First-principles data

When GeBiTe3 [P21/m] is calculated with r2SCAN-L, the electronic density of states near the Fermi level (within about 0.4 eV) is 0.524 states/eV per atom.

We ran r2SCAN+SOC on orthorhombic PdPt2Ge [Fmmm] and found that its electronic density of states near the Fermi level (within about 0.4 eV) is 0.333 states/eV per atom.